Simulation summary

Q: What does r2SCAN give for the (011) surface of Ta3Ni7 in P-1 (no spin)?
A: The specific surface energy is 2.8 J m-2.

Q: What does r2SCAN give for Rh$_{6}$HfSiP$_{3}$ in P-6, no. 174?
A: The magnetization M is 0.0 μB per atom.

Task: estimate the r2SCANh result for Al$_{5}$Sb$_{3}$Te$_{3}$ in Pmm2, no. 25.
Answer: formation energy -0.4 eV atom⁻¹

Q: What does r2SCAN give for the (001) surface of Ta2Cr2C3 in C2/m?
A: The specific surface energy is 2.1 J m-2.